Calculated properties

PET-OMat-S (machine-learned potential) run on Pt2RhSc [P4/mmm], neutral point defect V_Sc, 32-atom host supercell, chemical potentials taken from the elemental phases finished: formation enthalpy = 4.9 eV
DFT (LDA) run on Ag2Cr2SbS6(010) [C2/m], film thickness 16.1 Å finished: conduction band minimum below the vacuum level = 4.8 eV
DFT-PBEsol run on PtCs2H4 [P42/mnm], neutral point defect V_Cs, cell size N_atoms = 28 finished: computed maximum bandgap in the neighbourhood of the Fermi energy = 3.647 eV, computed E_LUMO − E_HOMO = 0.000 eV
PET-OMat-S (machine-learned potential) run on ordered Zr0.5Ti0.5Fe(110) [P4/mmm], film thickness 6.4 Å finished: surface energy σ = 2.0 J/m²